compound & symmetry & system & functional & remark & result & expt. \\
\hline
orthorhombic Y$_{2}$Fe$_{2}$In & Cmmm & - & OFR2 & - & density of states within about 0.4 eV of the Fermi level 0.900 states/eV per atom & - \\
monoclinic Nb$_{2}$S$_{3}$ & P2$_{1}$/m & - & HSEsol+SOC & - & theoretical band gap 0.00 eV & - \\
hexagonal BaAuSi & P$\bar{6}$m2 & - & GGA-PBEsol & - & volume 26.2 Å³/atom & - \\
NbWC2 & Pmc21 & 2 + 2 superlattice & GGA-PBEsol & - & theoretical band gap 0.00 eV & - \\
rhombohedral GeZrO$_{3}$ & R3m & - & GGA-PBEsol & - & formation energy -2.52 eV/atom & - \\
monoclinic HfZrSn$_{2}$S$_{8}$ & P2/m & superlattice period 1 + 1 & HSE06+D3(BJ) & - & onset of strong absorption (10 per μm) 2.387 eV; reflectance at 589 nm 28.38 %; refractive index at 589 nm 3.260; extinction coefficient at 589 nm 0.247; refractive index at 193 nm 2.998; extinction coefficient at 193 nm 1.683 & - \\
tetragonal Ti$_{2}$CdAu & P4mm & superlattice period 1 + 1 & RPA@r²SCAN & - & formation energy -0.26 eV/atom & - \\
tetragonal La$_{2}$FeRuAl$_{6}$ & P4/mmm & superlattice period 1 + 1 & N12 & - & volume 19.4 Å³/atom & - \\
orthorhombic CaLaCu$_{2}$Si$_{4}$ & Amm2 & - & r²SCAN & - & formation energy -0.53 eV/atom & - \\
orthorhombic CoPt$_{2}$NiAl$_{4}$ & Pmmm & - & r²SCAN & doubtful: it includes the strain energy of another functional's geometry & formation energy -0.82 eV/atom & - \\
tetragonal YNi$_{2}$B$_{2}$C & I4/mmm & - & GGA-PBEsol & - & theoretical band gap 0.00 eV & band gap = 0 eV (a metal, no gap) \\
cubic CaZrO$_{3}$ & Pm$\bar{3}$m & - & HSE & - & formation energy -3.24 eV/atom & CaZrO3 (Pnma): formation enthalpy = -1765.2 kJ/mol (298 K) \\
hexagonal KInO$_{2}$ & P6$_{3}$/mmc & - & DD-RSH-CAM & - & median energy of the optical transitions 11.77 eV & - \\
tetragonal KAgBr$_{2}$ & P4/mmm & superlattice period 1 + 1 & LDA & - & volume 26.6 Å³/atom & - \\
BSe & - & two-dimensional crystal & r²SCAN+rVV10 & - & ionization potential 5.89 eV & - \\
orthorhombic MnFeIr$_{4}$Co$_{2}$ & Pmmm & superlattice period 1 + 1 & GGA-PBEsol & - & Poisson's ratio (Hill average) 0.241; longitudinal speed of sound in a polycrystal 5.720 km/s; transverse speed of sound in a polycrystal 3.341 km/s; elastic Debye temperature 477.1 K & - \\
rhombohedral AgInSTe & R3m & - & MACE-MPA-0 (machine-learned potential) & - & bulk modulus 43 GPa & - \\
rhombohedral Nb$_{2}$Co$_{3}$Ru & R$\bar{3}$m & - & GGA-PBEsol & - & volume 12.9 Å³/atom & - \\
VFe2Ni2 & C2/m & - & MACE-MPA-0 (machine-learned potential) & not the ground state & bulk modulus 167 GPa & - \\
rhombohedral ordered Mo$_{1.5}$W$_{1.5}$Si & R32 & superlattice period 1 + 1 & GGA-PBEsol & - & volume 14.5 Å³/atom & - \\
cubic Ta$_{3}$Sb & Pm$\bar{3}$n & - & WC & doubtful: it includes the strain energy of another functional's geometry & formation energy -0.09 eV/atom & - \\
CoN & F-43m & - & RPA@r²SCAN & - & formation energy 0.35 eV/atom & - \\
tetragonal ZrNi$_{2}$SiGe & I4mm & superlattice period 3 + 3 & r²SCAN-L & doubtful: it includes the strain energy of another functional's geometry & formation energy -0.64 eV/atom & - \\
BaTiO3 & Amm2 & - & LDA & doubtful & hole mass (harmonic mean over directions) 1.152 m_e & - \\
Pd2In3 & P-3m1 & - & r²SCAN & - & density of states within about 0.4 eV of the Fermi level 0.267 states/eV per atom & - \\
trigonal ordered In$_{0.5}$Ga$_{0.5}$As & P3m1 & superlattice period 3 + 3 & r²SCAN & - & volume 25.6 Å³/atom & - \\
monoclinic Cd$_{2}$Mg$_{4}$S$_{2}$Te$_{3}$Se & Cm & - & r²SCAN & - & hole mass (harmonic mean over directions) 0.398 m_e & - \\
CaCo2SiGe & I4mm & - & GGA-PBEsol & - & density of states within about 0.4 eV of the Fermi level 0.527 states/eV per atom & - \\
hexagonal YNi$_{2}$Sb & P6$_{3}$/mmc & - & GGA-PBEsol & - & theoretical band gap 0.00 eV & - \\
tetragonal Gd$_{4}$BiSbO$_{4}$ & P4/mmm & superlattice period 1 + 1 & r²SCAN & - & density of states within about 0.4 eV of the Fermi level 0.135 states/eV per atom; spin polarisation near the Fermi level -2.59 %; shear modulus (Hill average) 34.72 GPa; Young's modulus (Hill average) 90.01 GPa; largest spin moment on one atom 6.915 μB; Poisson's ratio (Hill average) 0.296 & - \\
monoclinic La$_{2}$FeRuGe$_{2}$ & P2$_{1}$/m & superlattice period 2 + 2 & r²SCAN & - & volume 21.5 Å³/atom & - \\
Sr2Y2Cu2SeSTe4 & Amm2 & - & r²SCAN & - & electron effective mass 0.47 m_e & - \\